With DFT-PBEsol, we obtain for Sr2IrSnN2 [Pmmm] a volume of 19.1 Å³ per atom.
Calculations on Ta2NbAsP2 [Amm2] with PET-OMAD-S (machine-learned potential) yield a volume of 16.0 Å³ per atom.
With DFT-PBEsol, we obtain for Ag2HgGaF6 [C2/m] a volume of 13.4 Å³ per atom.
Calculations on NaIn2ClBr2 [I4/mmm] with DFT-HSE06 yield a volume of 34.3 Å³ per atom.